First-principles data

## gas-phase dissociation ZrCl(NMe2)2⁺ → ZrCl(NMe2) + NMe2⁺ (rearranged)
ωB97M-V//ωB97X-D3(BJ) results
remark: not checked against measurements; a ground state's spin is unsure
energy of dissociation at 0 K: 3.85 eV